## interstitial H near the interface of amorphous Al2O3 on ZnO(11-20), 0.8 Å into the ZnO from interface 1, bonded to 1 O at charge +1, bonded to 2 Zn at charge -1, Fermi level at the VBM of ZnO, against H2 molecules
DFT-r2SCAN results
remark: one site in one model; not converged with the cell's size; its depth differs with its charge; not checked against measurements
ΔH_f (q = +1): -1.30 eV